Computed values

gas-phase reaction NH3 + cyclo[OSiH2OSiH2OSiH2OSiH2] → NH2SiH2OSiH2OSiH2OSiH2OH, second reactant: a molecular model of a siloxane ring of four Si; surface modeled: silica / ωB97X-D3(BJ) / Hirshfeld charge on the Si at the reaction site in the product 0.44 e
gas-phase reaction HF + cyclo[OSiH2OSiH2OSiH2] → HOSiH2OSiH2OSiH2F, second reactant: a molecular model of a siloxane ring of three Si; surface modeled: silica / ωB97X-D3(BJ) / Hirshfeld charge on the Si at the reaction site in the product 0.51 e
SiH<sub>2</sub>Cl<sub>2</sub> + SiH<sub>2</sub> → SiH<sub>2</sub>ClSiH<sub>2</sub>Cl (insertion, gas phase) / ωB97X-D3(BJ) / Hirshfeld charge on the Si at the reaction site in the product 0.25 e
gas-phase reaction C6H5NH2 + Si(O)(OSiH3)2 → Si(OH)(OSiH3)2(NHC6H5), second reactant: a molecular model of a silanone, which is an Si=O; surface modeled: silica / ωB97X-D3(BJ) / Hirshfeld charge on the Si at the reaction site in the product 0.58 e
gas-phase reaction H2O + cyclo[NHSiH2NHSiH2] → NH2SiH2NHSiH2OH, second reactant: a molecular model of a silazane ring of two Si; surface modeled: silicon nitride / ωB97X-D3(BJ) / Hirshfeld charge on the Si at the reaction site in the product 0.44 e
gas-phase reaction HCl + Si(O)(OSiH3)2 → SiCl(OH)(OSiH3)2, second reactant: a molecular model of a silanone, which is an Si=O; surface modeled: silica / ωB97X-D3(BJ) / Hirshfeld charge on the Si at the reaction site in the product 0.55 e
gas-phase reaction C6H5NH2 + cyclo[OSiH2OSiH2] → C6H5NHSiH2OSiH2OH, second reactant: a molecular model of a siloxane ring of two Si; surface modeled: silica / ωB97X-D3(BJ) / Hirshfeld charge on the Si at the reaction site in the product 0.45 e
the gas-phase reaction SiCl3(CH2CH2CH3) + cyclo[OSiH2OSiH2OSiH2] → SiCl2(CH2CH2CH3)(OSiH2OSiH2OSiH2Cl), second reactant: a molecular model of a siloxane ring of three Si; surface modeled: silica / ωB97X-D3(BJ) / Hirshfeld charge on the Si at the reaction site in the product 0.43 e
gas-phase reaction HCl + cyclo[CH2SiH2CH2SiH2] → CH3SiH2CH2SiH2Cl, second reactant: a molecular model of a carbosilane ring of two Si; surface modeled: a low-k organosilicate / ωB97X-D3(BJ) / Hirshfeld charge on the Si at the reaction site in the product 0.34 e